Simulation summary

| compound | symmetry | system | functional | remark | ballistic conductance per width (Fermi level shifted by -0.2 eV) [G₀/nm] | ballistic conductance per width (Fermi level shifted by -0.1 eV) [G₀/nm] | ballistic conductance per width (Fermi level shifted by +0.1 eV) [G₀/nm] | ballistic conductance per width (Fermi level shifted by +0.2 eV) [G₀/nm] |
|---|---|---|---|---|---|---|---|---|
| NbAs | I41md, no. 109 | isolated 0.68 nm thick (112) slab, thickness: 6 atomic layers, non-equivalent faces, top termination: Nb, top-side adsorbate: O (ordered, 3.2 atoms/nm²), T = 300 K, J ∥ [11-1] | PBEsol + non-self-consistent spin-orbit coupling on rescaled r2SCAN geometries | not checked against measurements; functionals differ widely on its moments | 1.24 | 2.42 | 2.08 | 2.08 |
| OsAl | Pm-3m, no. 221 | isolated 0.85 nm thick (110) slab, 4-layer slab at 300 K, current in the [001] direction | PBEsol + non-self-consistent spin-orbit coupling on rescaled r2SCAN geometries | not checked against measurements | 11.1 | 10.7 | 11.2 | 10.5 |